Calculated properties

Task: estimate the LAK on r2SCAN geometries result for an O atom (bonded to 3 In and 1 Ga at 1.87 to 2.31 Å) in a-In-Ga-O (cation ratio In:Ga = 1:1) (pristine structure from quench run 7) (remark: such values missed their lab check; a learned potential made the glass).
Answer: nuclear quadrupole coupling constant C_Q of ¹⁷O 1.81 MHz

Task: estimate the HSE06 ΔSCF on r2SCAN+rVV10 geometries result for a C atom (in C6H16NSi; bonded to H, N and 2 C; one of 2 alike) of the adsorbed product of the step SiH3* → SiH2* + H* (earlier: SiH3(NiPr2) dissociates at its bond to NiPr2) on bare α-Al2O3(0001) (coverage 0.73 per nm²) (remark: its lab check passed, but had no case like this; the product may have lower forms).
Answer: C 1s BE (vs. E_vac of the adsorbate-free surface, one-point calibration to experiment) 290.27 eV

Q: What does rev-vdW-DF2 give for an ordered monolayer of the alcohol C4H10O (R-OH → RO* + H*, R = butyl, H* on a surface anion) on clean MgO(100) surface (molecules packed at 4.55 per nm², 2 to a cell) (remark: this kind of calculation missed its lab check; such tilts were far too large; protons moved, so the layer isn't quite the equation's product)?
A: The average inclination of the tails to the substrate normal is 40.5 °.

Task: estimate the r2SCAN meta-GGA result for the C–Ti complex (C(O)–Ti(Hf)) in monoclinic HfO2 (q = -2, 4-fold coordinated O site, host O–Hf bond lengths 2.14–2.25 Å) (remark: such values missed their lab check, which had only other elements; the frozen core may make Hf's shifts 10 to 20% too large).
Answer: initial-state Hf 4f core-level binding energy shift relative to the pristine crystal for an atom 2.6 Å from the defect center -0.92 eV, initial-state Hf 4f core-level binding energy shift relative to the pristine crystal for an atom 2.7 Å from the defect center -0.91 eV and initial-state Hf 4f core-level binding energy shift relative to the pristine crystal for an atom 3.0 Å from the defect center -0.73 eV

Task: estimate the r2SCAN+rVV10 result for the band of the Ge-H stretch of GeH bonded to three Ge (one mode per cell) at the reacting site after the step SiH4(g) → SiH3* + H* (at the two atoms of one dimer (bare Ge and bare Ge)) on otherwise Cl-passivated Ge(001)-(2×1) surface (lateral cell size 2.6 nm²) (remark: the product may have lower forms).
Answer: average length of the stretching bonds 1.535 Å and Cartesian interatomic force constant along the bond 15.7 eV/Å²

Q: What does HSE06 ΔSCF on r2SCAN geometries give for the metal atom (of those within 4 Å) whose 1s level changes most at interstitial H (charge +1) in amorphous In-Ga-Zn oxide (In:Ga:Zn = 2:1:1) (remark: not checked against measurements; a learned potential made the glass; without the cell's charged background, about 0.2 eV higher per unit of positive charge; some sites aren't minima in HSE06; some sites include a lasting rearrangement of the glass)?
A: The mean shift in Zn 2p core-electron binding energy (ΔCEBE) across 7 sites where the atom is zinc, measured from that element's average in the defect-free film is 0.25 eV, the Zn 2p BE shift vs. the defect-free film's Zn mean (lowest of 7 Zn sites) is -0.04 eV and the Zn 2p chemical shift with respect to the average Zn 2p binding energy in the defect-free film, highest of 7 sites where that atom is zinc is 0.72 eV.

Q: What does ωB97X-D3(BJ) give for the transition state for the insertion reaction Ta(CH3)3Cl2 + GeH2 → Ta(GeH2CH3)(CH3)2Cl2 in the gas phase (S = 0 pathway)?
A: The interatomic distance R(Ta-C) of the cleaving bond is 2.19 Å, the Mayer bond order for the Ta-C bond being cleaved is 1.04, the r_Ta–Ge (forming bond) is 3.35 Å, the Ta–Ge Mayer bond order (forming bond) is 0.18, the r_Ge–C (forming bond) is 2.87 Å and the Ge–C Mayer bond order (forming bond) is 0.10.

Task: estimate the HSE06 hybrid DFT result for the Ge–La complex (Ge(Zr)–La(Zr)) in monoclinic ZrO2 (space group P2_1/c) (charge 0, spin 1/2, about C1 symmetry, nucleus: Zr with 7 O at 2.02 to 2.37 Å, 2.13 Å from the atom with the most spin) (remark: a lower, rearranged state exists; the isotropic part lacks core polarization).
Answer: ⁹¹Zr dipolar hyperfine term T (A∥ = a_iso + 2T) -0.73 MHz

Q: What does rev-vdW-DF2 give for substitutional Zr at a site 4.6 Å below the Ru(10-10) surface (remark: this method missed its lab check on pure metals)?
A: The substitution energy of Zr for Ru relative to bulk Zr and bulk Ru is -0.42 eV.

Task: estimate the r2SCAN+rVV10//rev-vdW-DF2 result for the reaction Ti(N(CH3)2)2Cl2* → Ti(N(CH3)2)2Cl* + Cl* on Al-terminated Al3Ti(110) precovered with 8.6 Cl per nm² (simulation cell of 1.4 nm² in the surface plane) (remark: the same calculation in rev-vdW-DF2 missed its lab check on clean surfaces' barriers; the surface itself rearranges; the layer rearranges into a higher form than its reference, and a lower one may exist; may include a further rebuilding of the surface; the layer is metastable; only an estimate, as no saddle converged; it binds differently on the clean surface).
Answer: ΔE_a,app (covered − clean), with gas-phase reference states 2.71 eV

Task: estimate the HSE06 hybrid DFT result for the Ca–H complex (Ca(Al)–H(i)) in w-AlN (charge-state-specific ground-state geometry) (remark: the pair may not be bound; not checked against measurements).
Answer: minimum eigenvalue of the elastic dipole tensor P(q = -2), electron chemical potential at the VBM (positive for a defect that expands the host) 8.1 eV, middle of the three eigenvalues of the elastic dipole P, charge state q = -2, Fermi level pinned at the VBM, P > 0 for expansion 29.5 eV and P_1 in the -2 charge state for E_F = E_v (elastic dipole principal values ordered P_1 ≥ P_2 ≥ P_3, positive for dilatation of the crystal) 31.0 eV

Task: estimate the binary-encounter-Bethe (BEB) theory on G0W0 levels//ωB97X-D3(BJ) result for gaseous SiEtCl3 (name: trichloro(ethyl)silane) (remark: not checked against measurements).
Answer: 100 eV total electron ionisation (EI) cross-section 17.8 Å², 200 eV total electron ionisation (EI) cross-section 13.8 Å², 500 eV total electron ionisation (EI) cross-section 7.87 Å² and 1000 eV total electron ionisation (EI) cross-section 4.71 Å²

Task: estimate the result of a mean-field microkinetic model on rev-vdW-DF2 (worse than guessing on published processes) for the thermal ALD cycle Ir(acac)(CO)2 / purge / NH3 / purge for Ir on Ir(100) (doses: 10 Pa for 2 s then 100 Pa for 10 s, with 5 s purges, acac: acetylacetonate) (remark: this model missed its lab check; the model has no sink for the precursor's carbon, so any that stays limits growth; saturation is unsure, as dense layers rebuild the surface; no growth of Ir, with solid C favoured; that may be false, as this functional puts deposition too far uphill).
Answer: net Ir deposition per ALD cycle at 100 °C 0.00 atoms/nm² and net Ir deposition per ALD cycle at 300 °C 0.021 atoms/nm²

Task: estimate the HSE06 hybrid DFT result for an H-occupied O vacancy in amorphous In-Ti oxide with In:Ti = 5:1 (averaged over sites) (remark: a learned potential made the glass; not checked against measurements; in r2SCAN it would probably ionise first at some sites).
Answer: minimum one-step migration barrier of H from a metal cation to a lattice oxygen, giving OH, in the +1 charge state 1.13 eV and lowest E_m for one H jump from metal to metal, charge +1 1.37 eV

Task: estimate the ωB97M-V/SMD//B3LYP-D4 with no outer waters result for [Hf(C7H5O2)(OH)3(H2O)2](aq) (distorted pentagonal bipyramidal, singlet, ligand bound by 2 carboxyl O; ligand, in any protonation state: benzoate).
Answer: net atomic charge of hafnium from intrinsic atomic orbitals 1.71 e, intrinsic atomic orbital charge on the benzoate ligand -0.57 e, IAO group charge averaged over the water ligands 0.18 e, mean q_IAO per OH ligand -0.50 e and charge of the most positive hydrogen atom in the intrinsic atomic orbital basis 0.443 e

Task: estimate the r2SCAN meta-GGA result for Ga_Hf point defect close to the interface of amorphous HfO2 on amorphous In3GaZn2O8 (0.7 Å into the amorphous HfO2 from interface 2, at a site bonded to 8 O, Fermi level at the VBM of amorphous In3GaZn2O8, against α-Ga and hcp Hf) (remark: one site in one model; not checked against measurements).
Answer: formation energy (q = 0) 7.19 eV and formation energy (q = -1) 7.52 eV